Computed values

## the gas-phase ligand exchange HfHF3 + BH3 → HfH2F2 + BH2F
CCSD(T)//ωB97X-D3(BJ) results
remark: not checked against measurements
enthalpy change from reactants to products at 298 K: 85.3 kJ/mol

## gas-phase reaction Zr(N(CH3)2)4 + Si(NH2)4 → Zr(N(CH3)2)3(NH2) + Si(NH2)3(N(CH3)2), second reactant: a molecular model of an amino group; surface modeled: silicon nitride
PBE0-D3(BJ)//ωB97X-D3(BJ) results
remark: not checked against measurements
enthalpy change from reactants to products at 298 K: 10.3 kJ/mol

## the gas-phase ligand exchange SnCl2 + SiH(CH3)3 → SnHCl + SiCl(CH3)3
r²SCAN-D4//ωB97X-D3(BJ) results
remark: not checked against measurements
enthalpy change from reactants to products at 298 K: 38.2 kJ/mol

## gas-phase conversion of IrCl(CO)3 to Ir(SiCl3)(CO)3 via silylation by SiHCl3 with release of HCl
PBE0-D3(BJ)//ωB97X-D3(BJ) results
remark: not checked against measurements
enthalpy change from reactants to products at 298 K: 11.1 kJ/mol

## gas-phase ligand exchange Ti(N(CH3)2)2Cl2 + Si2H6 → TiH(N(CH3)2)Cl2 + CH3N(CH3)SiH2SiH3
CCSD(T)//ωB97X-D3(BJ) results
remark: not checked against measurements
enthalpy change from reactants to products at 298 K: 96.5 kJ/mol

## gas-phase ligand exchange Ir(Me-amd)(CO)2 + Si2H6 → IrH(CO)2 + CH3NC(CH3)N(CH3)SiH2SiH3, Me-amd: N,N'-dimethylacetamidinate
PBE0-D3(BJ)//ωB97X-D3(BJ) results
remark: not checked against measurements
enthalpy change from reactants to products at 298 K: 121.2 kJ/mol

## gas-phase ligand exchange between MoO2Cl2 and GeH4 to form MoH(O)2Cl and GeH3Cl
PW6B95-D3(BJ)//ωB97X-D3(BJ) results
remark: not checked against measurements
enthalpy change from reactants to products at 298 K: 63.6 kJ/mol

## the gas-phase protolysis ReCl5 + CH3CH(CH3)OH → Re(CH3CH(CH3)O)Cl4 + HCl
ωB97M-V//ωB97X-D3(BJ) results
remark: this method missed its lab check on transition metals' reaction enthalpies; strong spin-orbit coupling is left out
enthalpy change from reactants to products at 298 K: -39.9 kJ/mol
Gibbs free energy change for the reaction at 100 °C and 1 bar: -30.9 kJ/mol
Gibbs free energy change for the reaction at 200 °C and 1 bar: -28.0 kJ/mol
Gibbs free energy change for the reaction at 300 °C and 1 bar: -25.2 kJ/mol
Gibbs free energy change for the reaction at 400 °C and 1 bar: -22.3 kJ/mol

## the gas-phase protolysis Sc(MeCp)3 + CH3OH → Sc(CH3O)(MeCp)2 + MeCpH, MeCpH: 1-methylcyclopentadiene
r²SCAN-D4//ωB97X-D3(BJ) results
remark: the same calculation in ωB97M-V missed its lab check on transition metals' reaction enthalpies
enthalpy change from reactants to products at 298 K: -55.2 kJ/mol

## homogeneous gas-phase protolytic reaction between TiI4 and CH3CH2OH producing Ti(CH3CH2O)I3 and HI
r²SCAN-D4//ωB97X-D3(BJ) results
remark: the same calculation in ωB97M-V missed its lab check on transition metals' reaction enthalpies
enthalpy change from reactants to products at 298 K: -32.5 kJ/mol

## homogeneous gas-phase protolytic reaction between Ga(C2H5)2Cl and HCl producing Ga(C2H5)Cl2 and C2H6
r²SCAN-D4//ωB97X-D3(BJ) results
enthalpy change from reactants to products at 298 K: -134.8 kJ/mol

## gas-phase abstraction from VCl4 by CH3 to form VCl3 and CH3Cl
PW6B95-D3(BJ)//ωB97X-D3(BJ) results
remark: the same calculation in ωB97M-V missed its lab check on transition metals' reaction enthalpies
enthalpy change from reactants to products at 298 K: -70.1 kJ/mol

## gas-phase reaction HfCpCl3 + cyclo[OSiH2OSiH2OSiH2OSiH2] → Hf(OSiH2OSiH2OSiH2OSiH2(cyclo[CHCHCHCHCH]))Cl3, second reactant: a molecular model of a siloxane ring of four Si; surface modeled: silica
PW6B95-D3(BJ)//ωB97X-D3(BJ) results
remark: not checked against measurements; the new group bends back onto the metal, which a surface may not allow
enthalpy change from reactants to products at 298 K: 49.9 kJ/mol

## gas-phase insertion reaction of GeH2 with SiH2I2 giving GeH3SiHI2
ωB97M-V//ωB97X-D3(BJ) results
enthalpy change from reactants to products at 298 K: -173.6 kJ/mol
Gibbs free energy change for the reaction at 100 °C and 1 bar: -117.7 kJ/mol
Gibbs free energy change for the reaction at 200 °C and 1 bar: -102.1 kJ/mol
Gibbs free energy change for the reaction at 300 °C and 1 bar: -86.6 kJ/mol
Gibbs free energy change for the reaction at 400 °C and 1 bar: -71.2 kJ/mol

## the gas-phase protolysis SiF4 + CH3C(O)OH → SiF3OC(CH3)(O) + HF
PW6B95-D3(BJ)//ωB97X-D3(BJ) results
enthalpy change from reactants to products at 298 K: 50.8 kJ/mol

## homogeneous gas-phase protolytic reaction between NiCl2 and HBr producing NiBrCl and HCl
ωB97M-V//ωB97X-D3(BJ) results
remark: this method missed its lab check on transition metals' reaction enthalpies
enthalpy change from reactants to products at 298 K: -12.6 kJ/mol
Gibbs free energy change for the reaction at 100 °C and 1 bar: -14.1 kJ/mol
Gibbs free energy change for the reaction at 200 °C and 1 bar: -14.5 kJ/mol
Gibbs free energy change for the reaction at 300 °C and 1 bar: -14.8 kJ/mol
Gibbs free energy change for the reaction at 400 °C and 1 bar: -15.1 kJ/mol